Calculated properties

- Bi₂Ir₂NbSc [I-42d, #122]: HSE06 hybrid DFT calculated E_gap 1.37 eV